Ga-Zn-O in the amorphous phase (Ga:Zn at. ratio 1:1), O atom (bonded to 2 Ga and 1 Zn; 3.25 Å from the defect) at an O vacancy holding one H (charge +1; as H on metal; the missing O was bonded to 1 Ga and 3 Zn; nearest metals Zn at 1.9 Å, Zn at 1.9 Å, Ga at 2.0 Å, Zn at 2.4 Å and Zn at 3.7 Å)
functional: DFT (r2SCAN)
remark: not checked against measurements; a learned potential made the glass; without the cell's charged background, about 0.2 eV higher per unit of positive charge; with the core hole its sign may differ
initial-state ΔBE(O 1s) vs. the O mean in the defect-free film: 0.14 eV
initial-state O 1s core-level shift (CLS) from the same atom's binding energy in the pristine structure: -0.04 eV

amorphous Ga-Zn oxide (Ga:Zn = 5:1), O atom (bonded to 3 Ga; 3.92 Å from the defect) at an O vacancy (charge +2; the missing O was bonded to 4 Ga; nearest metals Ga at 2.0 Å, Ga at 2.1 Å, Ga at 2.3 Å, Ga at 2.4 Å and Ga at 3.6 Å)
functional: DFT (r2SCAN)
remark: not checked against measurements; a learned potential made the glass; without the cell's charged background, about 0.2 eV higher per unit of positive charge; with the core hole its sign may differ
initial-state ΔBE(O 1s) vs. the O mean in the defect-free film: 0.42 eV
initial-state O 1s core-level shift (CLS) from the same atom's binding energy in the pristine structure: 0.36 eV